First-principles data

DFT (r2SCAN) run on PdAuBi (Cmcm) finished: 44 component of the elastic stiffness tensor in Voigt notation = 27.0 GPa, 55 component of the elastic stiffness tensor in Voigt notation = 37.9 GPa, 66 component of the elastic stiffness tensor in Voigt notation = 42.8 GPa
r2SCAN+rVV10 run on monoclinic CuCeSrSe₄ (P2₁/m, no. 11) finished: Sr 4d contribution to N(E_F) in states per eV per Sr atom = 0.017, Ce 5d contribution to N(E_F) in states per eV per Ce atom = 0.047, Ce 4f contribution to N(E_F) in states per eV per Ce atom = 2.85, Cu 3d contribution to N(E_F) in states per eV per Cu atom = 0.13, Se 4p contribution to N(E_F) in states per eV per Se atom = 0.13
DFT (r2SCAN) run on Ti5Ta4Nb2 (P-1) finished: resistivity–mean free path product along the worst axis = 11.4 ×10⁻¹⁶ Ω m², spin polarisation of the current = -3 %
DFT (r2SCAN) run on tetragonal AgCaSr₂Ba (P4/mmm, no. 123) finished: minimum Ca–Ag interatomic distance = 3.04 Å, minimum Sr–Ag interatomic distance = 3.15 Å, minimum Ba–Sr interatomic distance = 4.38 Å
DFT (r2SCAN) run on YNi4ZnGa2 (R-3m) finished: 11 component of the elastic stiffness tensor in Voigt notation = 229 GPa, 12 component of the elastic stiffness tensor in Voigt notation = 118 GPa, 13 component of the elastic stiffness tensor in Voigt notation = 83.0 GPa, 33 component of the elastic stiffness tensor in Voigt notation = 159 GPa, 44 component of the elastic stiffness tensor in Voigt notation = 46.7 GPa, 14 component of the elastic stiffness tensor in Voigt notation = -19.5 GPa
DFT (r2SCAN) run on tetragonal CoFeBaAs₂ (I4̄m2, no. 119) finished: principal EFG component V_zz at the Ba site = -6.74 ×10²¹ V/m², η_Q(Ba) = 0.13, Ba quadrupolar coupling magnitude = 38.5 MHz, highest NQR transition frequency for Ba = 19.3 MHz, principal EFG component V_zz at the Fe site = 1.04 ×10²¹ V/m², η_Q(Fe) = 0.58
DFT (r2SCAN) run on Sr3Ga2Sn4 (C2/m) finished: abs. cross section per particle volume (small sphere in water, 400–700 nm) = 11 μm²/μm³, abs. cross section per particle volume (small sphere in water, 700–1350 nm) = 3.7 μm²/μm³
DFT (r2SCAN) run on monoclinic AgNa₅O₄ (C2/m, no. 12) finished: hole effective mass along the b axis = 7.4 m₀, hole mass along an axis tilted 8° from [101] = 8.4 m₀, hole mass along an axis tilted 8° from [101̄] = 28 m₀